Computed values

Q: What does optB86b-vdW give for Mo₂CrRuN₄ (space group #156) (ordered P3m1 structure with 9% unlike-atom pairs) (remark: doubtful: it includes the strain energy of another functional's geometry)?
A: The relative energy vs. the P-3m1 ordering with 18% heteroatomic pairs is 68.89 meV per atom.